Simulation summary

1. Sr₂RhAl in R3m: LDA volume per atom 30 Å³ per atom
2. InGaBi2 in C2/m, +1.6% biaxial strain in the (001) plane: SOGGA electronic DOS in a window of about ±0.2 eV centered on the Fermi energy 0.414 states/eV per atom
3. SnPt2STe4Se in Cm: r²SCAN+D3(BJ) minimum first-shell distance around Te 2.658 angstrom, maximum first-shell Te–neighbour separation r_max 3.496 angstrom
4. Hg4CdSe4Te in Imm2: optPBE-vdW computed electronic band gap 0.0 eV
5. TiVO₄ in Pmc2₁, using the NbVO₄ cell parameters: r2SCAN maximum site-projected spin moment 0.854 μ_B
6. SrTiF₆ in R3̄m: MACE-MPA-0 (machine-learned potential) (remark: without LO-TO splitting) highest-frequency Γ mode without LO–TO splitting 602 cm^-1
7. NbV2Sn in Ama2: PET-MAD-S 1.6 (machine-learned potential) frequency of the lowest Γ-point optical mode (negative values denote imaginary frequencies) 73.30 cm^-1
8. CaGdSeS in P4mm: PBEsol (remark: not the ground state) ΔEf -2.1 eV atom⁻¹